Simulation summary

compound & symmetry & experiment & theory & result \\
\hline
YSbTe & P4/nmm & - & rev-vdW-DF2 & net magnetization 0.00 μ_B/atom \\
BaPd$_{3}$Zn$_{2}$ & No. 191 & - & DFT (r2SCAN) & E$_{form}$ -0.51 eV per atom \\
AgMo$_{6}$S$_{8}$ Chevrel phase & - & - & DFT (r2SCAN) & RMS Fermi velocity v$_{F}$,rms 2.03 10⁵ m/s; plasma energy ratio max(ħω_p)/min(ħω_p) 1.22 \\
KMg(CO3)F & P-6 & - & DFT (r2SCAN) & density 2.61 g/cm3; decomposition energy ΔE$_{d}$ (compound minus competing phases) 16 meV per atom; cohesive energy per atom 5.24 eV per atom \\
In$_{3}$PTe$_{2}$ & No. 160 & - & DFT (r2SCAN) & highest hole effective mass in any crystal direction 1.60 m₀; hole density-of-states effective mass 1.35 m₀; separation ΔE between the top valence band and the next lower band at the hole band edge 0.60 eV; smallest separation ΔE$_{min}$ to the next band for near-edge hole states 0.46 eV; averaged effective mass of the heavier carrier type (electron or hole) 0.41 m₀ \\
NaSrBi & P63/mmc & - & r2SCAN+rVV10 & density 5.36 g/cm3; decomposition energy ΔE$_{d}$ (compound minus competing phases) 70 meV per atom; cohesive energy per atom 2.72 eV per atom; density of states at the Fermi level 0.01 per eV per atom \\
LiNbOF$_{4}$ & No. 5 & - & DFT (r2SCAN) & density 3.39 g/cm3; decomposition energy ΔE$_{d}$ (compound minus competing phases) 5 meV per atom; cohesive energy per atom 5.32 eV per atom \\
caesium hydride & No. 221 & CsH (Fm-3m): band gap 4.4 eV (at zero pressure) & QSGW with the vertex & QP energy gap at the vertex-corrected QSGW level 5.02 eV; vertex-corrected QSGW direct band gap 5.02 eV \\